DFT results

According to the study of a defect in DD-RSH-CAM (with r2SCAN's lattice and size correction), P_i in BaIn2O4 (P21/c) has an EC − ED (DD-RSH-CAM) of 0.16 eV, a DD-RSH-CAM acceptor ionisation energy of the defect, measured from the valence band edge of 3.75 eV and a min(ET − EV, EC − ET) for the deepest defect level in DD-RSH-CAM of 1.00 eV.
According to the study of a defect in DD-RSH-CAM (with r2SCAN+rVV10's lattice and size correction), Na on Sn's site in CaSn2O3 (Pnma) has an EC − ED (DD-RSH-CAM) of 2.19 eV, a DD-RSH-CAM acceptor ionisation energy of the defect, measured from the valence band edge of 0.81 eV and a min(ET − EV, EC − ET) for the deepest defect level in DD-RSH-CAM of 0.81 eV.